DFT results

| formula | symmetry | system | functional | result |
|---|---|---|---|---|
| Hf-Ru-Ir compound Hf<sub>3</sub>Ru<sub>2</sub>Ir | P4/mmm | neutral Ru antisite on the Ir site, 24-atom supercell | PBEsol | DOS within ~0.4 eV of E<sub>F</sub> 0.521 states/eV per atom |
| titanium iridium germanide (TiIrGe) | P-62c | Sb substitutional on Ge, 1-in-12 replacement | PBEsol | DOS within ~0.4 eV of E<sub>F</sub> 0.461 states/eV per atom |
| Mg-Ta-Pd compound Mg<sub>2</sub>TaPd<sub>9</sub> | P4/mmm | neutral N in an interstitial position, 24-atom supercell | HSE06 | DOS within ~0.4 eV of E<sub>F</sub> 0.365 states/eV per atom |
| L21 AlCo<sub>2</sub>Mn | - | Zn substitutional on Co, 1-in-16 replacement | rVV10 | DOS within ~0.4 eV of E<sub>F</sub> 0.632 states/eV per atom; spin polarisation near the Fermi level 58.67 %; net spin magnetic moment per cell 31.56 μB; largest local magnetic moment (spin contribution) 2.541 μB |
| Ba-In-Sn compound Ba<sub>3</sub>In<sub>2</sub>Sn<sub>3</sub> | P2<sub>1</sub>/m | - | PBEsol | DOS within ~0.4 eV of E<sub>F</sub> 0.440 states/eV per atom |
| titanium niobium germanide (Ti<sub>2</sub>Nb<sub>3</sub>Ge<sub>3</sub>) | P6<sub>3</sub>/mcm | - | r2SCAN+SOC | DOS within ~0.4 eV of E<sub>F</sub> 0.830 states/eV per atom |
| lanthanum copper oxide (La<sub>2</sub>Cu<sub>2</sub>O<sub>5</sub>) | Pbam | Na substitutional on La, 1-in-8 replacement | PBEsol | DOS within ~0.4 eV of E<sub>F</sub> 0.227 states/eV per atom |
| HfTaN | P4/nmm | Bi substituting for Ta, 1 in 8 | r2SCAN+SOC | DOS within ~0.4 eV of E<sub>F</sub> 0.487 states/eV per atom |
| Mg-Hf-Zr-Pd compound MgHfZrPd | P4mm | Ta substitutional on Hf, 1-in-8 replacement | HISS | DOS within ~0.4 eV of E<sub>F</sub> 0.423 states/eV per atom |
| Ru3Ni2Cu | C2 | - | HSE06 | DOS within ~0.4 eV of E<sub>F</sub> 0.798 states/eV per atom |
| Mg-In-Sn compound Mg<sub>7</sub>In<sub>4</sub>Sn | P-3m1 | neutral Mg monovacancy (site 4 of 4), 48-atom supercell | r²SCAN | DOS within ~0.4 eV of E<sub>F</sub> 0.345 states/eV per atom |
| Ba-Sr-Mg compound Ba<sub>2</sub>Sr<sub>8</sub>Mg | C2/m | - | r²SCAN | DOS within ~0.4 eV of E<sub>F</sub> 1.359 states/eV per atom |
| Zr-Rh-Cu-Al compound Zr<sub>3</sub>RhCu<sub>2</sub>Al<sub>3</sub> | P31m | - | mTASK | DOS within ~0.4 eV of E<sub>F</sub> 0.609 states/eV per atom |
| bcc niobium metal | - | Zn on a lattice site, 1-in-32 replacement | r2SCAN+SOC | DOS within ~0.4 eV of E<sub>F</sub> 1.288 states/eV per atom |
| zirconium palladium antimonide (ZrPd<sub>6</sub>Sb) | P4/mmm | - | rev-vdW-DF2 | DOS within ~0.4 eV of E<sub>F</sub> 0.439 states/eV per atom |
| zirconium nitride (Zr<sub>3</sub>N<sub>2</sub>) | R3m | - | HSE06 | DOS within ~0.4 eV of E<sub>F</sub> 0.523 states/eV per atom |